NbCuAu3As3 (P-6m2, no. 187)
functional: r2SCAN+rVV10
formation energy: -0.01 eV/atom

YZrSiO4(PO4) (I-4m2, no. 119)
functional: r2SCAN
total magnetic moment per atom: 0.00 Bohr magnetons per atom

Pd13Se2 (P-1, no. 2)
functional: r2SCAN
cell volume per atom: 15.4 A^3/atom

Ti3SiC2 MAX phase
functional: r2SCAN
total magnetic moment per atom: 0.00 Bohr magnetons per atom

Zn2Mn3O8 (P4_332, no. 212)
functional: r2SCAN+U
formation energy: -1.82 eV/atom

Fe4CoB3 (I4/mcm, no. 140)
functional: r2SCAN
largest site-resolved magnetic moment: 2.46 Bohr magnetons
μ_0M: 1.79 T
Fermi-level spin polarization magnitude: 43 %
lowest energy among non-FM spin configurations, referenced to FM: 41 meV per magnetic atom

Ga2B (C2/c, no. 15)
functional: r2SCAN
cell volume per atom: 15.8 A^3/atom

BAsO3Se (P1)
functional: r2SCAN+rVV10
cell volume per atom: 15.9 A^3/atom